Formula & Space group & System & Theory & Remark & Result \\
\hline
Cu$_2$O & Cmcm & - & r2SCAN & - & electron polaron mass 1.3 m_e; h⁺ polaron eff. mass 1.1 m_e \\
InNbO$_4$ & P2/c & In$_{\mathrm{i}}$ center, at the allowed chemical potentials that minimize its formation energy & r²SCAN with HSE06 band edges & further charges may be stable & E$_{form}$ at the VBM (q = +1) 0.96 eV \\
BiF5 & I4/m & Zr on Bi's site, in equilibrium with the phases into which the crystal would decompose & r²SCAN+rVV10 with HSE06 band edges & - & E$_{form}$ at the VBM (q = 0) 1.99 eV \\
Sr2NF & Fd-3m & F vacancy, in the growth that favours it most & r²SCAN with HSE06 band edges & - & E$_{form}$ at the VBM (q = +1) -0.77 eV; E$_{form}$ at the VBM (q = 0) 0.22 eV \\